tetragonal GdMn4Al8 [I4/mmm, No. 139] / r²SCAN / states at the Fermi level: 0.45 per eV per atom
trigonal Li3AmAs2 [P-3m1, No. 164] / r²SCAN / states at the Fermi level: 0.52 per eV per atom
tetragonal AgGa8Al5 [I-4, No. 82] / r²SCAN / states at the Fermi level: 0.37 per eV per atom
monoclinic Ca3CuGa3 [C2/m, No. 12] / r²SCAN / states at the Fermi level: 0.64 per eV per atom